dimerized Si(100) (2×1) with a monolayer of H, one on each dimer atom, surface Si atom (bonded to 3 Si, and to O of the adsorbate; level with the adsorbate-free surface's top heavy atom) beside reacted butanal (turned into C4H9O (with H from the slab, on Si)), coverage 0.85 × 10¹⁴ cm⁻²; r²SCAN on r²SCAN+rVV10 geometries (remark: other products may be lower); net Bader charge of the silicon atom in the ground state: 0.89 e; Bader charge on core-ionised Si, counting the hole's positive charge: -0.22 e
low quartz (SiO2), S–H complex (S_{O}–H_{i}), charge state +1; r2SCAN; net atomic charge from Bader analysis for one Si atom 2.3 Å from the center of the defect: 3.14 e; net atomic charge from Bader analysis for one Si atom 2.4 Å from the center of the defect: 3.13 e; net atomic charge from Bader analysis for one O atom 2.5 Å from the center of the defect: -1.61 e; average Bader charge of 3 O atoms 2.7 Å from the defect center: -1.61 e; net atomic charge from Bader analysis for one O atom 2.9 Å from the center of the defect: -1.60 e; net atomic charge from Bader analysis for one Si atom 3.2 Å from the center of the defect: 3.23 e